Computed values

* In3Al2As4P (Imm2): SevenNet-0 (machine-learned potential) formation energy from the elements -0.3 eV atom⁻¹
* zincblende SiGe: PET-OMAD-S (machine-learned potential) volume per atom 21 Å3/atom
* NiCuAl2 (P4/mmm), (110) surface, 8.3 Å film: DFT (PBEsol) work function φ 4.8 eV
* WSSe (Imm2), two-dimensional crystal, thickness 1 layer: r²SCAN+rVV10 conduction-band effective mass 0.41 m_e
* Ta2C, (10-10) film, about 8 Å thick, with Nb for the outermost Ta: r2SCAN meta-GGA N(E) within ~0.2 eV of E_F 0.649 states/eV per atom
* Ta₂VC₃(001) surface (Immm), thickness t = 9.3 Å: DFT (PBE) mean nearest-neighbor separation 2.115 Å, distance between the top and bottom atomic planes of the slab 7.705 Å, separation of the closest pair of atoms 2.071 Å
* hexagonal zinc telluride (P6₃mc), indium incorporated on the zinc sublattice, 1-in-18 doping, with +0.8% equibiaxial strain parallel to (0001): DFT (PBE) (remark: doubtful) substitution energy 1.0 eV
* Nb₃CN₂(112̄0) surface (P6̄m2), thickness t = 7.5 Å: DFT (PBE) N(E) within ~0.2 eV of E_F 0.627 states/eV per atom
* C49-titanium disilicide(001) surface, thickness t = 9.0 Å: SevenNet-l3i5 (machine-learned potential) surface energy σ 1.8 J/m2
* HfTi2Si3C6 (Cm), (010) surface, 4.8 Å film: DFT (PBE) mean nearest-neighbor separation 1.900 Å, distance between the top and bottom atomic planes of the slab 3.455 Å, separation of the closest pair of atoms 1.810 Å
* LaAgO₂(112̄0) surface (R3̄m), thickness t = 5.8 Å: PBE+D3 (remark: doubtful: it includes the strain energy of another functional's geometry) surface energy σ 0.9 J/m2
* In2GaPAs2 (P3m1), (11-20) surface, 6.2 Å film: HSE06 hybrid DFT conduction band minimum below the vacuum level 4.4 eV